{"compound": "vacant Si site near the SiO2/4H-SiC interface, SiO2 on both polar faces", "system": "4H-SiC(0001) Si-face/SiO2, interface no. 1, 0.7 Å on the semiconductor side", "method": "r2SCAN", "remark": "one site in one model; the defect moves or rebonds away from this site; includes a wider rearrangement of the stack; the same calculation in HSE06 missed its lab check", "ε(+2/+1) − E_VBM, 4H-SiC [eV]": 0.62, "ε(+1/0) − E_VBM, 4H-SiC [eV]": 1.85, "ε(+1/-2) − E_VBM, 4H-SiC [eV]": 1.71, "ε(0/-2) − E_VBM, 4H-SiC [eV]": 1.64}